Computed values

Calculations on ordered PbS₀.₅Te₀.₅ (space group R3̄m) with GGA-PBEsol yield an electron band mass of 0.12 m_e.
With GGA-PBE, we obtain for YSc₂Al₂N₅ (space group Immm) an electron band mass of 0.34 m_e.
With GGA-PBE, we obtain for Li₃AgC₂O₆ (space group P1) an electron band mass of 1.17 m_e.
Calculations on Rb₃AgCr₂O₈ (space group P3̄m1) with vdW-DF-cx (remark: doubtful) yield an electron band mass of 5.71 m_e.
With AM05, we obtain for Hf₂TiSnO₈ (space group P2) (remark: doubtful) an electron band mass of 1.25 m_e.
With r²SCAN, we obtain for ordered Sn₀.₅SiGe₁.₅N₄ (space group Pm) an electron band mass of 0.31 m_e.
With GGA-PBE, we obtain for B2TaNbO8 (space group I-4m2) an electron band mass of 4.15 m_e.
With PBE+D3(BJ), we obtain for an ultrathin sheet of Sc₂Te₃ (space group R3̄m) (3 layers) (remark: doubtful: the gap is so narrow that the bands may be inverted) an electron band mass of 0.45 m_e.
Calculations on ScGa3O6 (space group R3) with GGA-PBEsol yield an electron band mass of 0.32 m_e.
With PBE+U, we obtain for a sheet of CdMnBr4 (remark: doubtful) an electron band mass of 0.46 m_e.
Calculations on an ultrathin sheet of NiTiCl₆ (space group R3) (2 layers) with rev-vdW-DF2 (remark: doubtful) yield an electron band mass of 5.33 m_e.
With GGA-PBEsol, we obtain for AlGa₂F₉ (space group P3̄m1) an electron band mass of 0.47 m_e.